Simulation summary

According to r2SCAN meta-GGA, an O atom (bonded to 1 In and 2 Ga; to 2 In and 2 Ga without the defect; 2.60 Å from the defect) at interstitial H (charge +1; as a hydroxyl; nearest metals Zn at 2.4 Å, Zn at 2.5 Å, Zn at 2.6 Å, Ga at 2.6 Å and In at 2.6 Å) in amorphous InGaZnO4 generated with a cooling rate of 270 K/ps (remark: not checked against measurements; a learned potential made the glass; without the cell's charged background, about 0.2 eV higher per unit of positive charge; with the core hole its sign may differ) has an initial-state O 1s binding-energy shift (relative to its element's mean in the defect-free film) of -0.01 eV and an initial-state O 1s binding-energy shift (relative to the same atom without the defect) of 0.06 eV.